First-principles data

ωB97M-V//ωB97X-D3(BJ) gives gaseous Cr(CO)4(PH3) (name: tetracarbonyl(phosphine)chromium) an energy change of the anion on relaxation from the neutral geometry of -0.20 eV.